First-principles data

Compound, Space group, Case, experiment, Method, Remark, Result
tetragonal Na2MgGeTe4, I-42m, -, -, r2SCAN+rVV10, -, volume 29.3 A^3/atom
monoclinic Sm(OH)S·H2O, Pm, -, -, vdW-DF-cx, 4f levels left out, calculated smallest valence-to-conduction band separation at the same k-point 3.24 eV
orthorhombic NbPdSi (niobium palladium silicide), Pnma, -, -, DFT (r2SCAN), -, B0 209 GPa
orthorhombic LaLuS3 (lanthanum lutetium sulfide), Cmcm, -, -, DFT (r2SCAN), -, r2SCAN high-frequency relative permittivity 6.63
monoclinic AgZn2InS4 (silver zinc indium sulfide), Pc, -, -, r2SCAN+rVV10, -, energy liberated on incorporation of O2 4.00 eV per molecule; O2 mass uptake (step 1) 19.9 %
triclinic Ca7Fe2O10 (calcium iron oxide), P-1, -, -, r2SCAN+U, -, E_f -2.82 eV/atom
triclinic K2Mo4O13, -, -, -, DFT (r2SCAN), -, E_f -2.18 eV/atom
orthorhombic KFe4Se4 (potassium iron selenide), Amm2, compare: mixture, -, DFT-PBEsol, -, electronic band gap from the PBE functional revised for solids (PBEsol) 0.00 eV
La2IBr2, C2/m, -, -, hybrid DFT (HSE06), -, calculated smallest valence-to-conduction band separation at the same k-point 0.88 eV
tetragonal Cs4TlIBr4, I4/m, -, -, DFT-PBE, -, magnetic moment per atom 0.00 Bohr magnetons per atom
triclinic HgB3O5, P-1, -, -, r2SCAN+rVV10, -, E_f -2.18 eV/atom
monoclinic LiNi2TeO6, Pc, -, -, DFT (r2SCAN), -, E_f -1.32 eV/atom
GdCdGa, P-62m, -, -, DFT (r2SCAN), -, mass per unit volume 8.36 g/cc; formation energy ΔEcp relative to the most competing phases -12 meV per atom; atomization energy per atom 3.21 eV/atom; electronic DOS g(EF) 0.14 per eV per atom
orthorhombic intermetallic EuPtAlSn, Cmc21, -, -, DFT (r2SCAN), -, rigidity modulus 39 GPa; elastic modulus 99 GPa
TaFeP, P-62m, -, -, DFT (r2SCAN), -, volume 12.8 A^3/atom
rhombohedral WB3P5, R3m, -, -, DFT (r2SCAN), -, rigidity modulus 143.3 GPa; elastic modulus 333 GPa
B2 sodium chloride, Pm-3m, -, "NaCl (halite, Fm-3m): density 2.17 g/cm³ (from specific gravity); NaCl (rock-salt, Fm-3m): cohesive energy 3.4 eV per atom", DFT (r2SCAN), -, mass per unit volume 2.34 g/cc; formation energy ΔEcp relative to the most competing phases 160 meV per atom; atomization energy per atom 3.12 eV/atom
monoclinic Na3Fe(PO4)2, C2/m, -, -, DFT (r2SCAN), -, E_f -2.31 eV/atom
hexagonal tungsten ditelluride, P63mc, -, "WTe2 (Pmn21): formation enthalpy -38 kJ/mol (single crystal, 298.15 K, fluorine combustion calorimetry)", r2SCAN+D4, -, E_f -0.07 eV/atom
rhombohedral KYO2 (potassium yttrium oxide), R-3m, -, -, r2SCAN+rVV10, -, E_f -3.08 eV/atom
hexagonal intermetallic CoRu2Be3, P63/mmc, -, -, DFT (r2SCAN), -, volume 9.8 A^3/atom
LiAl(CO3)2, P-31c, -, -, DFT (r2SCAN), -, volume 8.9 A^3/atom
CoMnO3, Cmmm, -, "CoMnO3 (ilmenite, R-3): saturation moment per atom 0.144 μB (extrapolated to 0 K and infinite field)", r2SCAN+U, -, magnetic moment per atom 0.00 Bohr magnetons per atom
tetragonal intermetallic Mn3Pt4, I4/mmm, -, -, DFT-PBE, -, magnetic moment per atom 0.00 Bohr magnetons per atom
HfTaB4, P6/mmm, -, -, DFT (r2SCAN), -, mass per unit volume 11.78 g/cc; atomization energy per atom 7.40 eV/atom; electronic DOS g(EF) 0.20 per eV per atom
AuInTe2, Ibam, -, -, hybrid DFT (HSE06), -, calculated VBM–CBM gap 1.28 eV
orthorhombic CaNb2O4 (calcium niobium oxide), Pmc21, start: r²SCAN, -, G0W0 from r2SCAN, -, lowest direct QP gap from one-shot GW starting from r2SCAN 2.20 eV; smallest vertical gap minus band gap by single-shot GW on r2SCAN orbitals 0.27 eV
tetragonal AuAl5Po8, P-42m, -, -, r2SCAN+rVV10, -, volume 33.6 A^3/atom
hexagonal molybdenum dihydride, P63mc, -, -, DFT (r2SCAN), -, magnetic moment per atom 0.00 Bohr magnetons per atom
Fe(SO4)F, C2/c, -, -, DFT (r2SCAN), -, maximum spin polarization of the current over all directions 0.0 %; largest altermagnetic band splitting 0.00 eV; average AM spin splitting 0.000 eV; energy of the lowest non-altermagnetic order relative to the lowest altermagnetic order -3.0 meV per magnetic atom
tetragonal Li2Mn2OTe2, I4/mmm, -, -, DFT (r2SCAN), -, E_f -1.21 eV/atom
orthorhombic TlSbO4, Cmmm, -, -, r2SCAN+rVV10, -, E_f -1.25 eV/atom